DFT results

crystal, symmetry, theory, result
GeSi4C5, I-4, HSE06@PBE, calculated minimum direct band gap 3.006 eV
HgSiNP, P-6m2, LDA, mean density of states in a window of roughly ±0.2 eV centred on EF 0.900 states/eV per atom